Computed values

GGA-PBEsol predicts that Ga on Ru's site at the prismatic ⟨a⟩ edge dislocation in Ru (space group P63/mmc) (Burgers vector 1/3⟨11-20⟩, line along [0001], glide plane (1-100), one defect per 8.5 Å of line) has a Ga nearest-neighbour distance in bulk of 2.65 Å and a Lowdin charge of Ga, bulk of -0.75 e. r2SCAN meta-GGA gives substitutional Ga on the Ge site at the 90° Shockley partial dislocation in Ge (space group Fd-3m) (Burgers vector 1/6⟨112⟩, line along ⟨110⟩, glide plane (111), core structure: glide set, with the double-period reconstruction, one defect per 16.1 Å of line) a d_NN(Ga) at the dislocation core, q = -1 of 2.46 Å, a Loewdin partial charge of the gallium atom at the dislocation core, for overall defect charge -1 of -0.10 e, a distance r from the core center, most stable site, charge state -1 of 4.3 Å and an excess Voronoi cell volume in the defect-free core at its preferred segregation site (charge state -1) of 7.2 %. r2SCAN meta-GGA gives Ga substituting for Al at a c-type threading screw dislocation (TSD) in AlN (space group P63mc) (pure screw, b = [0001] along its own line, minimum-energy core found, single defect in a cell 10.0 Å long along the line) a nearest-neighbor distance of Ga in bulk, q = 0 of 1.94 Å, a Löwdin partial charge of Ga in the bulk for the 0 charge state of 0.85 e and a relaxation volume Ω_rel in the bulk for charge state 0 of 1.9 Å3. r2SCAN meta-GGA predicts that gallium replacing silicon at the carbon-core 90° Shockley partial basal dislocation in CSi (space group P63mc) (4H polytype, Burgers vector 1/3⟨1-100⟩, line along ⟨11-20⟩, glide plane (0001), core structure: glide set, with the double-period reconstruction, one defect per 12.3 Å of line) has a nearest-neighbor distance of Ga in bulk, q = -1 of 2 Å and a Löwdin partial charge of Ga in the bulk for the -1 charge state of 0.53 e. r2SCAN meta-GGA gives Ga on As's site at the Ga core of the 30° Shockley partial in GaAs (space group F-43m) (Burgers vector 1/6⟨112⟩, line along ⟨110⟩, glide plane (111), core structure: glide set, with its core atoms paired along the line, one defect per 16.0 Å of line) a d_NN(Ga) at the dislocation core, q = 0 of 2.39 Å, a Loewdin partial charge of the gallium atom at the dislocation core, for overall defect charge 0 of -0.24 e, a distance r from the core center, most stable site, charge state 0 of 2.2 Å and an excess Voronoi cell volume in the defect-free core at its preferred segregation site (charge state 0) of 0.6 %. r2SCAN meta-GGA predicts that an additional Ga atom dissolved in a-SiC:H (42% H) (q = 0, average of the lowest-energy sites of the cells) (remark: this method missed its lab check; the glass is a bond-switching model) has a distance between Ga and the closest atom of 1.83 Å.